the product complex of the gas-phase abstraction Ti(N(CH3)2)2Cl2 + NH2 → Ti(CH3NCH2)(N(CH3)2)Cl2 + NH3 (spin multiplicity 2) was studied in PW6B95-D3(BJ)//ωB97X-D3(BJ) (remark: not checked against measurements), where its enthalpy at 298 K relative to the separated reactants equals -169.4 kJ/mol.